Calculations on SiH$_2$I$_2$ on silicon-terminated tetragonal WSi$_2$(112) with a pre-existing CO coverage of 9.6 per nm² (supercell area of 1.24 nm²) with rev-vdW-DF2 (remark: the surface itself rearranges; the layer rearranges into a lower form than its reference; an adsorbed state may be short-lived; the layer has a lower arrangement that the search missed; the search may have missed a lower arrangement of the layer; may include a further rebuilding of the surface; the layer is metastable) yield a shortest bond from adsorbate I to surface Si of 3.04 Å, a longest I-Si bond length within the adsorbate of 2.51 Å and a longest Si-H bond length within the adsorbate of 1.49 Å.